DFT results

Q: What does DFT-r2SCAN give for MgHfN2 (R-3m)?
A: The lowest optical phonon frequency at Γ (imaginary shown as negative) is 156.4 cm-1.

Task: estimate the rVV10 result for Hf2SnPtSe8 (P2/m) (+2.4% uniaxial strain along [100]).
Answer: lowest optical phonon frequency at Γ (imaginary shown as negative) -52.00 cm-1